Calculated properties

- MnGaGe (P4/nmm), Cu incorporated on the Ge sublattice, 1 out of 8: rVV10 N(E) within ~0.4 eV of E_F 0.413 states/eV per atom, spin polarisation in the vicinity of the Fermi level -23.64 %, max. atomic spin moment m_s 1.959 Bohr magnetons
- D019 WIr3, Y incorporated on the W sublattice, doped with 25% yttrium: mBEEF N(E) within ~0.4 eV of E_F 0.439 states/eV per atom
- ordered Zr0.5Ti0.5Te3 (P-1): r²SCAN N(E) within ~0.4 eV of E_F 0.306 states/eV per atom
- D022 VAl3 (I4/mmm): DFT-LDA N(E) within ~0.4 eV of E_F 0.305 states/eV per atom
- AgCu8Se6 (R-3), neutral interstitial Cu, calculated in a cell of 30 atoms: r²SCAN N(E) within ~0.4 eV of E_F 0.486 states/eV per atom
- V8Zn (I4/mmm), neutral B at an interstitial site, calculated in a cell of 27 atoms: HSE N(E) within ~0.4 eV of E_F 0.813 states/eV per atom
- orthorhombic Cu2GeSe3 (Imm2), Br substituting for Se (next to 2 Cu and 2 Ge), 1 in 15: GGA-PBEsol (remark: doubtful: it relaxed to a cell whose proportions differ from the given one's by over 8%) N(E) within ~0.4 eV of E_F 0.263 states/eV per atom
- NbMo3Se6Te2 (P3m1), neutral interstitial Se, calculated in a cell of 36 atoms: rVV10 N(E) within ~0.4 eV of E_F 0.292 states/eV per atom
- Ba2Ir3O8 (C2/m), N incorporated on the O sublattice (site 2 of 3), 1 out of 16: vdW-DF (remark: doubtful: the average over energy may be far from the value at the Fermi level itself, and can even change the other way) N(E) within ~0.4 eV of E_F 0.454 states/eV per atom
- Ti8CO4 (P-4m2), H incorporated on the O sublattice (site 2 of 3), 1 out of 8: HSE (remark: doubtful: the average over energy may be far from the value at the Fermi level itself, and can even change the other way) N(E) within ~0.4 eV of E_F 0.463 states/eV per atom
- LaRu4B4 (P4_2/n), Ca incorporated on the La sublattice, 1 out of 4: r2SCAN+SOC N(E) within ~0.4 eV of E_F 0.529 states/eV per atom
- Fe4Pt (I4/m), Ga incorporated on the Pt sublattice, 1 out of 5: GGA-PBEsol N(E) within ~0.4 eV of E_F 0.824 states/eV per atom, spin polarisation in the vicinity of the Fermi level -23.58 %, M_tot per cell 52.79 Bohr magnetons, max. atomic spin moment m_s 2.651 Bohr magnetons
- NbRh (P2/m), Cu substituting for Rh (site 2 of 2), 1 in 12: r2SCAN+SOC N(E) within ~0.4 eV of E_F 0.878 states/eV per atom
- Hf3Ti2VN6 (P3m1): HSE N(E) within ~0.4 eV of E_F 0.353 states/eV per atom
- Ca2PtPd3Al4 (P-4m2), neutral missing Al atom (site 3 of 3), calculated in a cell of 30 atoms: GGA-PBEsol N(E) within ~0.4 eV of E_F 0.450 states/eV per atom
- Ru2Ir3Zn (P4/mmm), Mn incorporated on the Ru sublattice, doped with 5.56% manganese: GGA-PBEsol N(E) within ~0.4 eV of E_F 0.794 states/eV per atom, spin polarisation in the vicinity of the Fermi level 1.08 %, M_tot per cell 1.525 Bohr magnetons, max. atomic spin moment m_s 2.090 Bohr magnetons